First-principles data

| Compound | Space group | System | Theory | Remark | E_f [eV] |
|---|---|---|---|---|---|
| RbTlClBr | P4/mmm | neutral Br interstitial, 32-atom cell, from the pure elements | PET-OMAD-S (machine-learned potential) | - | -0.35 |
| VCrIr6 | P-6m2 | neutral V-on-Ir antisite (site 1 of 2), 24-atom cell, from the pure elements | MS-B86bl | doubtful: it includes the strain energy of another functional's geometry | -0.21 |
| K6O2ClBr | Cmmm, #65 | point defect Li_i[0], vs. pure elements, 30 atoms/cell | PBEsol | - | 0.41 |
| Na2ThAs2 | P-3m1, #164 | point defect Va_Na[0], vs. pure elements, 45 atoms/cell | r²SCAN+D4 | - | 1.96 |
| ordered Hf0.2Ti0.8C | R-3m, #166 | point defect Va_C[0] (site 1 of 3), vs. pure elements, 40 atoms/cell | PET-OMat-S (machine-learned potential) | - | 0.88 |
| BaAlSiF | P4/nmm | neutral F vacancy, 32-atom cell, from the pure elements | PBEsol | - | 5.14 |
| AgHg2I5 | P1, #1 | point defect Va_Ag[0], vs. pure elements, 32 atoms/cell | PBEsol | - | 1.00 |
| ordered In1.5Ga1.5S4 | Imm2, #44 | point defect Va_S[0] (site 4 of 4), vs. pure elements, 28 atoms/cell | LDA | - | 2.09 |
| americium(III) oxybromide (AmOBr) | P4/nmm, #129 | point defect Va_Am[0], vs. pure elements, 24 atoms/cell | r2SCAN | - | 8.07 |
| VRu4Ge3 | I4/mmm, #139 | neutral vanadium-on-Ru antisite defect, vs. pure elements, 32 atoms/cell | LDA | doubtful: it includes the strain energy of another functional's geometry | -0.19 |
| Zr3GaC2 | P63/mmc, #194 | point defect Zr_i[0], vs. pure elements, 36 atoms/cell | SOGGA | doubtful: it includes the strain energy of another functional's geometry | 0.15 |
| CaPbTi2O6 | Amm2, #38 | point defect O_i[0], vs. pure elements, 40 atoms/cell | r2SCAN | doubtful: it includes the strain energy of another functional's geometry | 1.20 |
| AgCu2GaS4 | Pmn21, #31 | point defect Ag_Ga[0], vs. pure elements, 32 atoms/cell | PBEsol | - | 2.43 |
| TaRh6Pt5 | Cmmm, #65 | point defect Ta_Pt[0] (site 2 of 3), vs. pure elements, 36 atoms/cell | PBEsol | - | -1.12 |
| CdZn3O4 | Pm | neutral Zn vacancy (site 1 of 6), 32-atom cell, from the pure elements | SOGGA | doubtful: it includes the strain energy of another functional's geometry | 5.59 |
| LaZn4 | Cmcm, #63 | point defect Va_Zn[0] (site 3 of 3), 30-atom supercell, Zn-rich conditions | PBEsol | - | 1.29 |